First-principles data

At the DFT (PBEsol) level, tetragonal Ag1 Au2 Mo1 (P4/mmm, no. 123) shows a density of states within about 0.2 eV of the Fermi level of 0.609 states/eV per atom, a mean Fermi velocity of 4.932 10⁵ m/s, a shear modulus (Hill average) of 52.00 GPa, a Young's modulus (Hill average) of 142.5 GPa, an elastic constant C11 of 265.3 GPa and an elastic constant C12 of 125.0 GPa.
At the r2SCAN meta-GGA level, orthorhombic ordered Mn₃GaSn₀.₅Si₁.₅ (Cmmm, no. 65) (remark: doubtful: it relaxed to a cell whose proportions differ from the given one's by over 8%) shows a bulk modulus of 67 GPa.
According to MACE-MPA-0 (machine-learned potential), rhombohedral ordered Hg₀.₅Cd₀.₅S₀.₅Te₀.₅ (R3m, no. 160) has a bulk modulus of 39 GPa.
At the AM05 level, orthorhombic Ca1 Mg1 O2 (Pmmn, no. 59) (+2.4% (001) biaxial strain, out-of-plane dimension fixed) shows an energy relative to the unstrained cell of 12.24 meV/atom and a mean in-plane stress, positive in tension of 6.556 GPa.
According to r2SCAN+D3(BJ), orthorhombic Ag1 Al3 Pd3 (Imm2, no. 44) has a formation energy of -0.62 eV/atom.
According to r2SCAN+rVV10, orthorhombic Co1 Cr1 Nb1 (Imma, no. 74) has a density of states within about 0.2 eV of the Fermi level of 1.242 states/eV per atom.
At the EAM (force field) level, FeAu2Cu (P4/mmm) (remark: without LO-TO splitting) shows a highest zone-center phonon of 202 cm-1.
According to r2SCAN+rVV10, monoclinic B3 Mo1 (C2/m, no. 12) has a volume of 8.5 Å³/atom.
According to PBE0+SOC, monoclinic ordered KC₂N₂I₀.₅Br₀.₅ (C2/m, no. 12) has a calculated band gap of 6.44 eV.
According to optB88-vdW, monoclinic ordered Cd₀.₂Hg₀.₈S₀.₆Te₀.₄ (Cm, no. 8) (remark: doubtful: it includes the strain energy of another functional's geometry) has a formation energy of -0.19 eV/atom.
According to HSE06 hybrid DFT, tetragonal Be1 C1 N2 (I4̄m2, no. 119) (at 10 GPa) has a lattice constant a of 2.870 Å, a lattice constant c of 8.502 Å, a density of 2.326 g/cm³, a mean distance to the nearest neighbour of 1.334 Å, a shortest distance from Be to its first shell of neighbours of 1.701 Å and a longest distance from Be to its first shell of neighbours of 1.701 Å.
At the DFT (PBEsol) level, AgGaTe2 (I-42d) shows a highest zone-centre vibration of the computed cell of 200.0 cm⁻¹.